crystal	space group	case	method	result
Ta2SiC	P6_3/mmc, No. 194	-	r2SCAN meta-GGA	average DOS within approximately ±0.2 eV of the Fermi level 0.310 states/eV per atom
Sc6TaNbO2	Fm-3m, No. 225	-	WC	average DOS within approximately ±0.2 eV of the Fermi level 1.258 states/eV per atom
HfAuZnIn	F-43m, No. 216	-	DFT-LDA	average DOS within approximately ±0.2 eV of the Fermi level 0.296 states/eV per atom
Ca2Zn2SiAl	P-6m2	-	DFT (PBEsol)	average DOS within approximately ±0.2 eV of the Fermi level 0.468 states/eV per atom; Hill shear modulus 37.95 GPa; VRH Young's modulus 91.32 GPa; c11 139.9 GPa; c12 30.12 GPa; c13 36.07 GPa
NbMoAl6	P4/mmm, No. 123	-	DFT-LDA	average DOS within approximately ±0.2 eV of the Fermi level 0.511 states/eV per atom
CuAuIn4	P4/mmm, No. 123	-	OFR2	average DOS within approximately ±0.2 eV of the Fermi level 0.341 states/eV per atom
Lu4Ti2MgZnN2	I4/mmm, No. 139	with the lattice vectors of Sc4Ti2MgZnN2	r2SCAN+rVV10	average DOS within approximately ±0.2 eV of the Fermi level 0.493 states/eV per atom
La4Hg3Ga	R-3m	-	optB88-vdW	average DOS within approximately ±0.2 eV of the Fermi level 1.410 states/eV per atom